Within WC, Ru4Cu3NiP4 in P-43m (at the lattice parameters of Ru4NiPd3P4) (remark: doubtful) is found to have a density of states N(E) averaged over approximately E_F ± 0.4 eV of 0.454 states/eV per atom. Within rev-vdW-DF2, LiInMn2Sn2 in Imma is found to have a density of states N(E) averaged over approximately E_F ± 0.4 eV of 0.674 states/eV per atom and a largest local magnetic moment (spin contribution) of 3.343 μB.